Computed values

- Au₂Cs₂Mg₂S₃Se (Cm, monoclinic): DFT (r2SCAN) cell volume per atom 28.1 Å³ per atom
- AgBa₂CCo (P4/mmm, tetragonal), under 1.5 GPa: MACE-MPA-0 (machine-learned potential) cell volume per atom 24.8 Å³ per atom
- Hf₂NTi (P6₃/mmc, hexagonal): DFT (r2SCAN) (remark: without LO-TO splitting) highest optical phonon frequency at Γ 488 1/cm
- Cd₂YZr (P4/mmm, tetragonal): vdW-DF calculated energy band gap 0.00 eV
- YSnAs2 (P4/mmm): OFR2 (remark: doubtful: it includes the strain energy of another functional's geometry) energy relative to the composition-weighted average of SnAs and YAs in their Fm3̄m forms 98.09 meV atom⁻¹
- MgSe₄W (C2/c, monoclinic): HSE12 calculated energy band gap 0.80 eV
- HfPd₂Pt (P4/mmm, tetragonal): PET-OMAD-S (machine-learned potential) bulk modulus B0 197 GPa
- PtSSe₅Sn₂ (P3m1, trigonal): rVV10 polycrystalline shear modulus in the Voigt-Reuss-Hill approximation 19.87 GPa, VRH-averaged elastic modulus E 51.37 GPa, elastic constant C11 115.5 GPa, elastic constant C12 37.44 GPa, elastic constant C13 25.20 GPa, elastic constant C33 34.93 GPa
- AlMg₅Pd (P4/mmm, tetragonal): SG4 E_form -0.19 eV per atom
- VIrGa (I4mm): hybrid DFT (HSE06) E_form -0.52 eV per atom
- ε-InSe, ε_[112̄0] = +0.5%, uniaxial: MACE-MPA-0+D3(BJ) (machine-learned potential) strain energy 0.127 meV atom⁻¹, axial stress under uniaxial loading (tensile positive) 0.267 GPa
- Pb₂SeSn₂Te₃ (Cm, monoclinic): hybrid DFT (HSE06) calculated energy band gap 0.69 eV